Calculations on trigonal In4B4N4As3P in P3m1 with PBEsol yield an InBNP–InBNAs mixing energy (P3m1 endmembers as reference) of -0.103 meV atom⁻¹.